Relaxed structures from a DFT study of Rh on Al's site in InAl3P4 (P-43m)

They can include metastable forms and reference structures, such as a clean host or a free molecule. Learned potentials proposed many of the starting structures, and made any amorphous part.

A periodic cell (Al35In12P48Rh, charge +1, atomic moments summing to 0.6 μB), relaxed in r2SCAN:
96
Lattice="5.5794 11.1589 5.5794 5.5794 5.5794 -11.1589 -5.5794 11.1589 -5.5794" pbc="T T T"
P 1.467 18.263 -15.196
Al -0.003 13.95 -13.944
Al 2.817 16.74 -13.902
P 4.125 12.595 -12.594
P 1.449 15.288 -12.608
P 4.118 23.769 -12.61
In -0.014 11.177 -11.16
Al 2.792 13.952 -11.151
In 0 16.788 -11.192
In 5.571 5.635 -11.115
In 5.59 11.137 -11.12
Al 2.828 19.5 -11.149
P 1.455 12.617 -9.697
P -1.46 15.31 -9.727
P 4.135 15.286 -9.712
P 1.459 18.2 -9.707
P 4.132 20.87 -9.709
P 7.044 23.784 -9.686
P 4.114 9.626 -9.641
Rh 5.585 8.385 -8.373
Al -2.801 11.168 -8.364
Al -0.003 13.972 -8.371
Al 5.586 13.955 -8.372
Al 2.798 16.736 -8.378
Al 8.372 16.738 -8.362
Al 0.006 19.533 -8.37
Al 5.58 19.528 -8.368
Al 2.791 22.311 -8.373
Al 8.366 22.31 -8.36
Al 2.768 11.161 -8.345
P 4.127 7.109 -7.118
P 7.051 9.619 -7.091
P 4.127 12.614 -7.051
P 1.426 9.715 -7.037
P -1.473 12.63 -7.029
P 1.464 15.29 -7.038
P 7.035 15.287 -7.031
P 4.105 18.212 -7.044
P 9.701 18.21 -7.029
P 1.454 20.869 -7.036
P 7.024 20.87 -7.023
P 4.106 23.787 -7.042
Al -2.794 8.378 -5.566
Al 2.775 8.411 -5.591
In 5.578 11.131 -5.625
In -0.007 11.182 -5.566
Al 8.367 13.95 -5.585
Al -2.77 13.996 -5.57
Al 2.797 13.95 -5.585
In 5.557 16.742 -5.601
In 0.025 16.767 -5.587
Al 2.784 19.541 -5.574
Al 8.333 19.505 -5.582
P 1.466 7.035 -4.144
P -1.457 9.712 -4.115
P 4.138 9.701 -4.14
P 1.475 12.618 -4.126
P 7.039 12.593 -4.148
P -1.417 15.293 -4.125
P 4.125 15.287 -4.132
P 9.706 15.29 -4.125
P 1.465 18.211 -4.105
P 7.002 18.2 -4.126
P 4.115 20.882 -4.123
Al 0 2.798 -2.79
Al 2.791 5.589 -2.791
Al 0.012 8.366 -2.783
Al 2.802 11.155 -2.796
Al 5.577 13.943 -2.809
Al 0.032 13.954 -2.787
Al -2.764 16.732 -2.817
Al 2.792 16.736 -2.787
Al 8.345 16.743 -2.83
Al -0.002 19.543 -2.776
Al 5.551 19.536 -2.789
P 4.126 7.042 -1.464
P 1.472 9.698 -1.457
P -1.42 12.62 -1.452
P 4.125 12.62 -1.464
P 7.034 15.293 -1.468
P 4.108 18.204 -1.452
P 1.451 4.131 -1.446
P 1.464 15.292 -1.446
P 1.446 20.895 -1.418
Al 2.801 8.369 0.002
In 0.033 11.157 0.011
In 5.578 11.165 -0.001
Al 2.798 13.951 0.001
Al 8.359 13.957 -0.004
In 5.565 16.741 -0.007
In 0.013 16.751 0.006
P 1.466 7.033 1.466
P 4.127 9.71 1.462
P 1.472 12.625 1.467
P 7.032 12.623 1.46
P 4.124 15.288 1.459

A periodic cell (Al17In6P24Rh, charge +2), relaxed in HSE06:
48
Lattice="-5.5794 -5.5794 5.5794 -5.5794 5.5794 5.5794 -5.5794 0 -11.1589" pbc="T T T"
P -6.992 1.519 -7.09
Al -8.373 -2.72 -5.594
In -11.134 0.003 -5.589
In -5.523 0.008 -5.584
Al -8.368 2.857 -5.563
P -9.701 1.468 -4.151
P -9.764 -4.05 -4.057
P -7.029 -1.435 -4.143
P -12.556 -1.521 -4.048
Al -8.361 0.026 -2.853
Rh -11.164 -2.79 -2.778
Al -2.79 -0.012 -2.791
Al -11.161 2.792 -2.789
Al -5.587 2.787 -2.764
Al -13.956 0.019 -2.727
P -7.009 -4.12 -1.458
P -9.759 -1.519 -1.529
P -4.118 -1.466 -1.461
P -7.055 1.432 -1.459
P -9.703 4.109 -1.453
P -15.294 -1.437 -1.434
P -12.626 1.474 -1.43
Al -8.359 -2.851 0.006
In -11.19 0.005 0.004
In -5.585 -0.021 -0.016
In -0.059 0.009 0.002
Al -8.363 2.774 0.004
P -7.052 -1.468 1.433
P -9.692 1.425 1.442
P -9.71 -4.114 1.474
P -12.62 -1.427 1.479
P -4.151 1.46 1.457
P -7.041 4.114 1.457
Al -2.792 0.006 2.723
Al -5.573 -2.794 2.761
Al -8.368 -0.026 2.788
Al -11.141 2.787 2.77
Al -5.601 2.788 2.807
Al -13.951 0.009 2.857
P -7.032 -4.112 4.105
P -9.686 -1.467 4.142
P -4.123 -1.43 4.104
P -7.05 1.428 4.137
Al -8.379 -2.848 5.573
In -11.151 -0.021 5.59
Al -8.378 2.776 5.576
P -9.683 1.431 7.038
P -7.037 4.11 7.035

A periodic cell (Al17In6P24Rh), relaxed in HSE06:
48
Lattice="-5.5794 -5.5794 5.5794 -5.5794 5.5794 5.5794 -5.5794 0 -11.1589" pbc="T T T"
P -7.05 -1.42 -9.675
P -7.15 1.57 -7.084
P -9.717 -1.46 -7
In -5.574 0.109 -5.69
Al -8.291 -2.766 -5.6
Al -8.45 2.816 -5.556
In -11.164 -5.469 -5.472
In -11.199 -0.096 -5.478
P -6.961 -1.405 -4.188
P -9.591 -4.011 -4.066
P -9.731 1.434 -4.111
P -12.652 -1.563 -3.97
Rh -11.165 -2.892 -2.794
Al -8.337 -0.015 -2.839
Al -2.791 0.008 -2.789
Al -11.16 2.801 -2.79
Al -13.986 -0.011 -2.738
P -9.675 -1.575 -1.611
P -6.971 -4.123 -1.472
P -4.115 -1.459 -1.457
P -12.587 1.437 -1.466
P -7.042 1.456 -1.484
P -9.689 4.156 -1.483
In -11.12 -0.1 -0.106
Al -8.338 -2.809 -0.047
In -5.604 -0.009 -0.017
Al -8.376 2.794 -0.021
P -9.684 -4.111 1.426
P -12.6 -1.461 1.424
P -7.048 -1.467 1.448
P -9.705 1.408 1.396
P -4.192 1.455 1.473
P -7.045 4.122 1.458
Al -11.12 2.793 2.74
Al -11.147 -2.793 2.77
Al -5.593 -2.791 2.809
Al -13.884 0.016 2.78
Al -8.372 -0.004 2.788
Al -2.854 0.019 2.801
Al -5.624 2.79 2.839
P -9.691 -1.468 4.132
P -7.056 -4.109 4.153
P -7.041 1.406 4.183
P -4.205 4.172 4.187
Al -8.403 -2.809 5.628
In -11.135 -0.009 5.593
Al -8.365 2.796 5.602
P -9.7 1.457 7.063

A periodic cell (Al17In6P24Rh, charge -1, net moment 1 μB), relaxed in HSE06:
48
Lattice="-5.5794 -5.5794 5.5794 -5.5794 5.5794 5.5794 -5.5794 0 -11.1589" pbc="T T T"
P -7.025 -1.403 -9.686
Al -8.374 0.072 -8.347
P -9.669 -1.447 -7.041
P -7.139 1.595 -6.992
Al -8.256 -2.793 -5.663
In -5.599 0.1 -5.652
In -11.125 -5.483 -5.528
In -11.19 -0.111 -5.52
Al -8.465 2.788 -5.509
P -9.584 -3.99 -4.185
P -6.98 -1.434 -4.173
P -12.582 -1.624 -4.062
P -9.745 1.395 -4.085
Rh -11.154 -3.003 -2.802
Al -13.912 -0.091 -2.805
Al -8.391 -0.091 -2.789
Al -2.781 -0.005 -2.796
Al -11.15 2.795 -2.797
Al -5.596 2.784 -2.817
P -6.991 -4.118 -1.452
P -9.724 -1.628 -1.536
P -4.113 -1.464 -1.457
P -12.558 1.398 -1.511
P -7.058 1.432 -1.489
P -9.698 4.178 -1.486
In -11.108 -0.109 -0.081
Al -8.352 -2.787 -0.013
In -5.596 -0.006 -0.014
Al -8.38 2.798 -0.037
P -12.629 -1.443 1.445
P -9.703 1.427 1.406
P -4.155 1.464 1.44
P -7.033 4.116 1.439
P -9.686 -4.122 1.45
P -7.022 -1.469 1.466
Al -5.548 -2.794 2.799
Al -8.364 0.006 2.781
Al -13.927 0.071 2.751
Al -11.135 2.786 2.755
Al -5.593 2.786 2.811
P -7.036 -4.117 4.114
P -9.702 -1.47 4.098
P -7.024 1.424 4.159
P -4.164 4.14 4.157
Al -8.374 -2.788 5.579
In -11.124 -0.006 5.578
Al -8.343 2.801 5.6
P -9.662 1.434 7.053

A periodic cell (Al17In6P24Rh, charge -2, net moment 2 μB), relaxed in HSE06:
48
Lattice="-5.5794 -5.5794 5.5794 -5.5794 5.5794 5.5794 -5.5794 0 -11.1589" pbc="T T T"
P -7.044 -1.423 -9.682
Al -8.395 0.015 -8.304
P -7.1 1.499 -7.052
P -9.717 -1.481 -6.998
Al -8.336 -2.832 -5.567
In -5.629 0.054 -5.646
Al -8.405 2.747 -5.59
In -11.111 -5.526 -5.516
In -11.204 -0.067 -5.507
P -9.642 -4.082 -4.105
P -7.009 -1.447 -4.132
P -9.724 1.435 -4.101
P -12.622 -1.512 -4.049
Rh -11.162 -2.871 -2.792
Al -8.375 -0.028 -2.767
Al -2.793 0.017 -2.79
Al -11.161 2.788 -2.79
P -7.023 -4.126 -1.459
P -9.697 -1.516 -1.532
P -12.597 1.437 -1.478
P -7.029 1.478 -1.471
P -9.697 4.155 -1.476
P -4.122 -1.45 -1.449
In -11.114 -0.068 -0.078
Al -8.377 -2.748 -0.042
In -5.596 0.011 0.001
Al -8.385 2.805 -0.017
P -9.691 -4.126 1.421
P -12.603 -1.48 1.418
P -9.714 1.452 1.436
P -7.037 -1.453 1.47
P -4.138 1.454 1.461
P -7.04 4.132 1.452
Al -13.924 0.015 2.726
Al -11.147 -2.789 2.754
Al -5.597 -2.788 2.826
Al -8.371 0.022 2.79
Al -11.157 2.791 2.779
Al -5.585 2.792 2.8
P -9.704 -1.456 4.11
P -7.028 1.453 4.143
P -4.151 4.131 4.132
P -7.052 -4.127 4.158
Al -8.363 -2.748 5.623
In -11.144 0.01 5.577
Al -8.356 2.804 5.599
P -9.714 1.478 7.052
Al -8.365 -0.027 8.346

A periodic cell (Al17In6P24Rh, charge +1, net moment 1 μB), relaxed in HSE06:
48
Lattice="-5.5794 -5.5794 5.5794 -5.5794 5.5794 5.5794 -5.5794 0 -11.1589" pbc="T T T"
P -7.073 1.546 -7.092
P -9.707 -1.458 -7.021
P -9.747 4.16 -6.984
Al -8.322 -2.752 -5.594
In -5.544 0.06 -5.645
Al -8.417 2.822 -5.558
In -11.195 -5.52 -5.517
In -11.169 -0.048 -5.54
P -6.988 -1.416 -4.171
P -9.672 -4.032 -4.06
P -9.727 1.444 -4.12
P -12.621 -1.533 -4.017
Rh -11.16 -2.815 -2.785
Al -8.338 0.008 -2.846
Al -2.79 -0.002 -2.79
Al -11.164 2.805 -2.787
Al -5.58 2.782 -2.794
Al -13.986 0.007 -2.74
P -9.699 -1.534 -1.557
P -6.981 -4.131 -1.456
P -4.118 -1.467 -1.467
P -12.607 1.445 -1.458
P -7.047 1.449 -1.468
P -9.687 4.137 -1.474
Al -8.338 -2.831 -0.018
In -11.153 -0.044 -0.044
In -5.595 -0.019 -0.023
Al -8.368 2.788 -0.006
P -9.694 -4.114 1.445
P -12.615 -1.451 1.444
P -7.046 -1.465 1.439
P -9.689 1.417 1.426
P -1.476 -1.442 1.473
P -4.173 1.451 1.459
P -7.042 4.113 1.466
Al -5.593 -2.792 2.793
Al -13.907 0.014 2.813
Al -8.369 -0.022 2.793
Al -2.832 0.012 2.771
Al -11.134 2.785 2.753
Al -5.603 2.789 2.824
P -7.052 -4.112 4.139
P -9.702 -1.469 4.132
P -7.046 1.423 4.155
Al -8.404 -2.822 5.598
In -11.141 -0.02 5.602
Al -8.374 2.788 5.586
P -9.7 1.458 7.051

A periodic cell (Al17In6P24Rh, charge -4), relaxed in HSE06:
48
Lattice="-5.5794 -5.5794 5.5794 -5.5794 5.5794 5.5794 -5.5794 0 -11.1589" pbc="T T T"
P -7.032 -1.412 -9.683
Al -8.35 0.037 -8.259
P -7.011 1.527 -7.095
P -9.715 -1.477 -6.985
In -5.709 0.04 -5.619
Al -8.353 2.698 -5.626
Al -8.403 -2.878 -5.517
In -11.228 -0.063 -5.5
P -12.583 -1.526 -4.05
P -7.072 -1.474 -4.078
P -9.726 1.443 -4.104
P -9.739 -4.055 -4.049
Rh -11.168 -2.801 -2.781
Al -5.62 -2.778 -2.764
Al -2.801 0.033 -2.781
Al -11.167 2.773 -2.779
Al -8.436 -0.033 -2.71
P -9.744 -1.525 -1.512
P -12.609 1.443 -1.458
P -7.033 1.503 -1.451
P -9.725 4.168 -1.453
P -7.079 -4.111 -1.443
P -4.138 -1.431 -1.434
In -11.105 -0.063 -0.067
Al -8.43 -2.703 -0.023
In -5.598 0.041 0.029
Al -8.407 2.825 -0.004
In -16.63 0.04 0.057
P -9.721 -4.135 1.432
P -12.622 -1.477 1.42
P -7.037 -1.433 1.503
P -9.735 1.494 1.478
P -4.103 1.468 1.463
P -7.042 4.148 1.455
Al -13.986 0.033 2.699
Al -11.164 -2.767 2.751
Al -5.594 -2.771 2.848
Al -8.38 0.057 2.803
Al -5.56 2.803 2.788
P -9.722 -1.434 4.105
P -7.025 1.498 4.123
P -7.04 -4.136 4.164
Al -8.324 -2.705 5.624
In -11.163 0.041 5.57
Al -8.352 2.826 5.606
P -9.724 1.497 7.05
Al -8.316 -0.035 8.306
P -9.685 -1.47 9.679

A periodic cell (Al17In6P24Rh, charge -3, net moment 1 μB), relaxed in HSE06:
48
Lattice="-5.5794 -5.5794 5.5794 -5.5794 5.5794 5.5794 -5.5794 0 -11.1589" pbc="T T T"
P -7.023 -1.422 -9.692
Al -8.34 0.052 -8.299
P -7.036 1.54 -7.055
P -9.668 -1.483 -7.019
Al -8.342 -2.884 -5.578
In -5.667 0.044 -5.628
Al -8.394 2.695 -5.589
In -11.068 -5.534 -5.537
In -11.2 -0.106 -5.532
P -9.7 -4.035 -4.109
P -12.611 -1.575 -4.122
P -7.032 -1.487 -4.12
P -9.732 1.394 -4.095
Rh -11.161 -2.812 -2.793
Al -2.789 0.001 -2.793
Al -11.156 2.764 -2.793
Al -5.603 2.784 -2.839
Al -8.416 -0.092 -2.738
P -9.699 -1.579 -1.469
P -12.582 1.396 -1.494
P -7.048 1.456 -1.474
P -9.712 4.158 -1.473
P -7.046 -4.129 -1.443
P -4.124 -1.46 -1.446
In -11.111 -0.106 -0.062
Al -8.373 -2.747 0.012
In -5.595 0.009 0.005
Al -8.396 2.8 -0.025
P -9.706 -4.148 1.44
P -12.646 -1.48 1.428
P -9.72 1.455 1.444
P -4.112 1.453 1.437
P -7.035 4.12 1.44
P -7.005 -1.457 1.504
Al -13.976 0.051 2.71
Al -5.555 -2.797 2.831
Al -8.368 0.026 2.787
Al -11.172 2.777 2.793
Al -5.566 2.779 2.782
P -7.03 -4.149 4.133
P -9.731 -1.459 4.072
P -7.017 1.457 4.129
P -4.125 4.094 4.114
Al -8.361 -2.747 5.562
In -11.142 0.007 5.566
Al -8.341 2.8 5.598
P -9.689 1.453 7.045
Al -8.318 -0.092 8.309

A periodic cell (Al17In6P24Rh, net moment 2 μB), relaxed in HSE06:
48
Lattice="-5.5794 -5.5794 5.5794 -5.5794 5.5794 5.5794 -5.5794 0 -11.1589" pbc="T T T"
P -7.029 -1.429 -9.691
Al -8.354 0.059 -8.374
P -9.672 -1.432 -7.046
P -7.048 1.569 -7.028
In -11.159 -5.524 -5.554
Al -8.326 -2.775 -5.617
In -11.168 -0.058 -5.556
In -5.581 0.055 -5.611
Al -8.415 2.806 -5.54
P -9.697 -4.011 -4.13
P -7.012 -1.441 -4.149
P -9.725 1.424 -4.108
Rh -11.162 -2.793 -2.787
Al -13.931 -0.05 -2.785
Al -8.39 -0.05 -2.795
Al -2.791 -0.009 -2.789
Al -11.161 2.79 -2.789
Al -5.611 2.788 -2.797
P -12.597 1.425 -1.471
P -7.066 1.436 -1.47
P -9.709 4.151 -1.469
P -7.013 -4.118 -1.443
P -9.699 -1.566 -1.45
P -4.12 -1.465 -1.45
Al -8.339 -2.812 0.038
In -11.152 -0.055 -0.024
In -5.595 -0.007 -0.009
Al -8.383 2.793 -0.016
P -9.708 1.437 1.433
P -4.149 1.46 1.446
P -7.041 4.116 1.45
P -9.707 -4.123 1.472
P -7.021 -1.458 1.477
P -12.648 -1.431 1.468
Al -5.551 -2.79 2.795
Al -8.371 0.002 2.789
Al -13.965 0.062 2.793
Al -11.149 2.789 2.777
Al -5.593 2.788 2.803
P -7.035 -4.12 4.107
P -9.719 -1.461 4.102
P -7.033 1.435 4.147
P -4.15 4.137 4.148
Al -8.402 -2.813 5.544
In -11.144 -0.007 5.586
Al -8.358 2.792 5.596
P -7.044 -1.568 7.034
P -9.676 1.437 7.049

A periodic cell (Al17In6P24Rh), relaxed in HSE06:
48
Lattice="-5.5794 -5.5794 5.5794 -5.5794 5.5794 5.5794 -5.5794 0 -11.1589" pbc="T T T"
P -7.051 -1.422 -9.675
P -7.124 1.564 -7.104
P -9.71 -1.464 -6.995
In -5.571 0.104 -5.689
Al -8.298 -2.773 -5.582
Al -8.444 2.808 -5.574
In -11.166 -5.474 -5.473
In -11.198 -0.094 -5.488
P -6.961 -1.402 -4.184
P -9.731 1.429 -4.118
P -9.618 -4.016 -4.047
P -12.671 -1.556 -3.994
Rh -11.164 -2.838 -2.79
Al -8.333 -0.01 -2.835
Al -2.79 0.01 -2.79
Al -11.162 2.797 -2.79
Al -13.99 -0.008 -2.744
P -9.653 -1.566 -1.587
P -6.968 -4.131 -1.467
P -4.114 -1.462 -1.463
P -12.591 1.432 -1.459
P -7.043 1.457 -1.475
P -9.689 4.154 -1.485
In -11.12 -0.095 -0.097
Al -8.326 -2.813 -0.035
In -5.602 -0.014 -0.022
Al -8.378 2.797 -0.016
P -9.689 -4.11 1.427
P -12.608 -1.462 1.416
P -9.699 1.408 1.403
P -7.039 -1.464 1.451
P -4.194 1.448 1.467
P -7.044 4.12 1.463
Al -11.124 2.789 2.741
Al -11.157 -2.793 2.769
Al -5.587 -2.79 2.809
Al -13.888 0.016 2.782
Al -8.371 -0.01 2.79
Al -2.851 0.017 2.799
Al -5.618 2.788 2.838
P -9.702 -1.468 4.127
P -7.052 -4.108 4.154
P -7.044 1.408 4.177
P -4.202 4.175 4.183
Al -8.415 -2.811 5.616
In -11.136 -0.014 5.597
Al -8.364 2.797 5.598
P -9.701 1.459 7.056

A periodic cell (Al17In6P24Rh, charge -2), relaxed in HSE06:
48
Lattice="-5.5794 -5.5794 5.5794 -5.5794 5.5794 5.5794 -5.5794 0 -11.1589" pbc="T T T"
P -7.011 -1.399 -9.688
Al -8.319 0.114 -8.331
P -9.621 -1.444 -7.05
P -7.054 1.639 -7.02
Al -8.28 -2.843 -5.639
In -5.635 0.098 -5.643
In -11.089 -5.482 -5.533
In -11.187 -0.141 -5.539
Al -8.443 2.735 -5.535
P -9.668 -3.941 -4.154
P -6.994 -1.462 -4.159
P -9.746 1.365 -4.082
Rh -11.153 -2.791 -2.799
Al -13.892 -0.134 -2.838
Al -8.413 -0.135 -2.758
Al -2.784 -0.014 -2.798
Al -11.15 2.777 -2.797
Al -5.634 2.785 -2.838
P -12.559 1.37 -1.516
P -7.075 1.429 -1.488
P -9.712 4.184 -1.484
P -7.01 -4.116 -1.436
P -9.665 -1.655 -1.428
P -4.113 -1.467 -1.447
In -11.112 -0.137 -0.065
In -5.596 0.003 -0.01
Al -8.396 2.802 -0.04
Al -8.315 -2.782 0.065
P -12.677 -1.441 1.449
P -9.713 1.436 1.415
P -4.133 1.466 1.424
P -7.033 4.112 1.431
P -9.701 -4.138 1.465
P -6.977 -1.454 1.515
Al -13.98 0.113 2.734
Al -5.513 -2.795 2.821
Al -8.362 0.022 2.782
Al -11.147 2.781 2.772
Al -5.579 2.783 2.794
P -9.746 -1.457 4.049
P -7.024 -4.139 4.098
P -7.011 1.434 4.15
P -4.15 4.116 4.145
Al -8.407 -2.783 5.5
In -11.125 0.001 5.574
Al -8.328 2.803 5.604
P -7.059 -1.652 6.991
P -9.649 1.431 7.052

A periodic cell (Al17In6P24Rh, charge +2), relaxed in DD-RSH-CAM:
48
Lattice="-5.5794 -5.5794 5.5794 -5.5794 5.5794 5.5794 -5.5794 0 -11.1589" pbc="T T T"
P -6.99 1.526 -7.097
Al -8.377 -2.719 -5.592
In -11.134 0 -5.586
In -5.523 0.01 -5.587
Al -8.365 2.858 -5.565
P -9.698 1.472 -4.151
P -9.766 -4.044 -4.051
P -7.03 -1.436 -4.142
P -12.556 -1.527 -4.041
Al -8.364 0.024 -2.854
Rh -11.164 -2.789 -2.778
Al -2.79 -0.012 -2.791
Al -11.161 2.791 -2.789
Al -5.588 2.787 -2.763
Al -13.953 0.018 -2.726
P -7.011 -4.118 -1.46
P -9.759 -1.525 -1.535
P -4.116 -1.469 -1.463
P -7.059 1.433 -1.462
P -9.701 4.105 -1.456
P -15.292 -1.439 -1.436
P -12.629 1.478 -1.43
Al -8.362 -2.851 0.005
In -11.19 0.002 0.001
In -5.585 -0.021 -0.016
In -0.058 0.011 0.003
Al -8.363 2.774 0.004
P -7.055 -1.471 1.434
P -9.69 1.426 1.444
P -9.709 -4.113 1.476
P -12.624 -1.427 1.483
P -4.149 1.463 1.46
P -7.043 4.112 1.459
Al -2.79 0.008 2.723
Al -5.572 -2.794 2.761
Al -8.368 -0.027 2.788
Al -11.141 2.787 2.769
Al -5.602 2.788 2.808
Al -13.954 0.011 2.857
P -7.033 -4.11 4.103
P -9.682 -1.471 4.139
P -4.12 -1.431 4.1
P -7.051 1.428 4.136
Al -8.377 -2.848 5.575
In -11.15 -0.021 5.59
Al -8.378 2.775 5.577
P -9.68 1.432 7.041
P -7.039 4.107 7.036

A periodic cell (Al17In6P24Rh), relaxed in DD-RSH-CAM:
48
Lattice="-5.5794 -5.5794 5.5794 -5.5794 5.5794 5.5794 -5.5794 0 -11.1589" pbc="T T T"
P -7.053 -1.421 -9.673
P -7.158 1.577 -7.084
P -9.714 -1.462 -7.004
In -5.574 0.112 -5.695
Al -8.287 -2.764 -5.603
Al -8.455 2.818 -5.553
In -11.163 -5.466 -5.468
In -11.198 -0.1 -5.476
P -6.961 -1.404 -4.188
P -9.583 -4.005 -4.067
P -9.731 1.435 -4.108
P -12.649 -1.567 -3.962
Rh -11.165 -2.902 -2.794
Al -8.338 -0.017 -2.839
Al -2.791 0.008 -2.789
Al -11.16 2.802 -2.79
Al -13.985 -0.012 -2.737
P -9.678 -1.58 -1.62
P -6.973 -4.121 -1.473
P -4.113 -1.463 -1.46
P -12.588 1.439 -1.469
P -7.045 1.458 -1.487
P -9.685 4.154 -1.486
In -11.121 -0.102 -0.108
Al -8.341 -2.808 -0.05
In -5.604 -0.009 -0.017
Al -8.376 2.793 -0.021
P -9.682 -4.11 1.427
P -12.603 -1.463 1.427
P -7.052 -1.469 1.449
P -9.704 1.408 1.397
P -4.19 1.458 1.474
P -7.048 4.12 1.46
Al -11.121 2.793 2.739
Al -11.146 -2.793 2.771
Al -5.594 -2.791 2.808
Al -13.884 0.017 2.779
Al -8.372 -0.004 2.788
Al -2.854 0.021 2.802
Al -5.624 2.79 2.841
P -9.687 -1.472 4.13
P -7.058 -4.107 4.152
P -7.042 1.406 4.183
P -4.205 4.173 4.186
Al -8.4 -2.808 5.631
In -11.134 -0.01 5.593
Al -8.365 2.795 5.603
P -9.698 1.459 7.066

A periodic cell (Al17In6P24Rh, charge -1, net moment 1 μB), relaxed in DD-RSH-CAM with forces of up to 0.15 eV/Å left:
48
Lattice="-5.5794 -5.5794 5.5794 -5.5794 5.5794 5.5794 -5.5794 0 -11.1589" pbc="T T T"
P -7.028 -1.403 -9.683
Al -8.373 0.075 -8.344
P -9.666 -1.447 -7.044
P -7.152 1.6 -6.98
Al -8.246 -2.789 -5.672
In -5.6 0.1 -5.652
In -11.123 -5.483 -5.529
In -11.192 -0.112 -5.521
Al -8.474 2.792 -5.5
P -9.572 -3.985 -4.197
P -6.981 -1.433 -4.171
P -12.579 -1.631 -4.061
P -9.747 1.393 -4.078
Rh -11.154 -3.029 -2.802
Al -13.909 -0.095 -2.81
Al -8.394 -0.095 -2.783
Al -2.781 -0.005 -2.796
Al -11.15 2.798 -2.797
Al -5.596 2.784 -2.818
P -6.995 -4.114 -1.452
P -9.727 -1.635 -1.537
P -4.11 -1.467 -1.459
P -12.556 1.396 -1.518
P -7.06 1.434 -1.492
P -9.695 4.177 -1.489
In -11.106 -0.109 -0.08
Al -8.352 -2.783 -0.012
In -5.596 -0.006 -0.014
Al -8.38 2.798 -0.038
P -12.631 -1.443 1.448
P -9.702 1.431 1.409
P -4.152 1.467 1.441
P -7.036 4.115 1.441
P -9.683 -4.12 1.452
P -7.023 -1.47 1.469
Al -13.928 0.074 2.749
Al -5.547 -2.794 2.8
Al -8.363 0.007 2.781
Al -11.136 2.786 2.756
Al -5.593 2.787 2.81
P -7.039 -4.115 4.113
P -9.701 -1.472 4.094
P -7.025 1.427 4.157
P -4.162 4.14 4.154
Al -8.374 -2.784 5.577
In -11.124 -0.006 5.577
Al -8.344 2.801 5.601
P -9.661 1.436 7.056

A periodic cell (Al17In6P24Rh, charge -2, net moment 2 μB), relaxed in DD-RSH-CAM with forces of up to 0.11 eV/Å left:
48
Lattice="-5.5794 -5.5794 5.5794 -5.5794 5.5794 5.5794 -5.5794 0 -11.1589" pbc="T T T"
P -7.038 -1.423 -9.683
Al -8.399 0.013 -8.31
P -9.721 -1.478 -7.009
P -7.136 1.475 -7.01
Al -8.33 -2.823 -5.585
In -5.626 0.049 -5.628
Al -8.411 2.756 -5.571
In -11.113 -5.53 -5.534
In -11.202 -0.058 -5.512
P -9.606 -4.104 -4.148
P -12.612 -1.508 -4.055
P -7.016 -1.447 -4.127
P -9.726 1.443 -4.096
Rh -11.163 -2.94 -2.791
Al -5.579 -2.786 -2.801
Al -8.386 -0.028 -2.76
Al -2.791 0.018 -2.79
Al -11.162 2.786 -2.789
P -7.027 -4.118 -1.461
P -9.706 -1.513 -1.528
P -4.123 -1.45 -1.454
P -12.595 1.443 -1.48
P -7.031 1.473 -1.469
P -9.702 4.153 -1.475
In -11.115 -0.06 -0.073
Al -8.386 -2.742 -0.041
In -5.591 0.011 0.005
Al -8.381 2.809 -0.019
P -9.69 -4.119 1.434
P -12.599 -1.474 1.428
P -9.712 1.459 1.435
P -7.043 -1.453 1.47
P -4.137 1.462 1.463
P -7.038 4.131 1.454
Al -13.923 0.013 2.731
Al -11.149 -2.786 2.763
Al -5.594 -2.787 2.815
Al -8.371 0.028 2.79
Al -5.585 2.794 2.802
P -7.052 -4.118 4.147
P -9.698 -1.455 4.11
P -7.031 1.46 4.145
P -4.144 4.129 4.127
Al -8.355 -2.742 5.623
In -11.149 0.011 5.572
Al -8.36 2.81 5.601
P -9.711 1.472 7.049
Al -8.355 -0.028 8.341

A periodic cell (Al17In6P24Rh, charge +1, net moment 1 μB), relaxed in DD-RSH-CAM:
48
Lattice="-5.5794 -5.5794 5.5794 -5.5794 5.5794 5.5794 -5.5794 0 -11.1589" pbc="T T T"
P -7.078 1.552 -7.096
P -9.703 -1.46 -7.025
P -9.747 4.159 -6.985
Al -8.322 -2.752 -5.594
In -5.544 0.063 -5.649
Al -8.418 2.823 -5.558
In -11.195 -5.517 -5.514
In -11.167 -0.052 -5.537
P -6.988 -1.416 -4.171
P -9.668 -4.027 -4.056
P -9.725 1.446 -4.118
P -12.626 -1.536 -4.013
Rh -11.16 -2.814 -2.785
Al -8.338 0.008 -2.847
Al -2.79 -0.002 -2.79
Al -11.164 2.806 -2.787
Al -5.58 2.782 -2.794
Al -13.987 0.007 -2.739
P -9.694 -1.538 -1.561
P -6.982 -4.129 -1.458
P -4.116 -1.471 -1.47
P -12.609 1.448 -1.46
P -7.05 1.451 -1.47
P -9.684 4.134 -1.476
Al -8.338 -2.831 -0.018
In -11.155 -0.048 -0.047
In -5.595 -0.019 -0.024
Al -8.368 2.788 -0.006
P -9.692 -4.112 1.447
P -12.618 -1.453 1.447
P -7.048 -1.467 1.442
P -9.687 1.416 1.426
P -1.479 -1.444 1.475
P -4.173 1.452 1.461
P -7.044 4.111 1.468
Al -5.593 -2.792 2.794
Al -13.907 0.015 2.813
Al -8.368 -0.022 2.793
Al -2.832 0.013 2.771
Al -11.134 2.784 2.751
Al -5.603 2.789 2.826
P -7.054 -4.11 4.138
P -9.699 -1.472 4.129
P -7.047 1.422 4.155
Al -8.404 -2.822 5.599
In -11.14 -0.02 5.602
Al -8.374 2.787 5.586
P -9.698 1.46 7.053
